Simulation summary

formula & space group & case & method & remark & surface energy γ relative to the bulk crystal and gas-phase H$_2$ [J m⁻²] \\
\hline
Ge & Ia-3 & (110) surface, 4.9 Å film, hydrogen-capped & PBE & doubtful: it includes the strain energy of another functional's geometry & 0.383 \\
zinc-blende SiGe(110) slab & No. 216 & 11.9 Å layer with hydrogen surface passivation & PBE & - & 0.230 \\